crystal & symmetry & theory & remark & CBM effective mass [m_e] \\
\hline
Bi4 Cu3 La3 & I-43d & DFT-PBEsol & doubtful: the gap is so narrow that the bands may be inverted & 0.25 \\